RPBE ΔSCF on r²SCAN+rVV10 geometries predicts that a surface Rh atom (bonded to 9 Rh, and to C of the adsorbate; 0.1 Å above the adsorbate-free surface's top heavy atom) beside the adsorbed product of the step Me* → CH2* + H* (earlier: Me is adsorbed alone) on pristine rhodium (111) substrate (surface coverage 1.01 nm⁻²) (remark: the product may have lower forms) has a BE(Rh 3d5/2) relative to the Fermi edge with single-line experimental calibration of 307.09 eV and a XPS chemical shift of Rh 3d5/2 from the substrate component of -0.13 eV.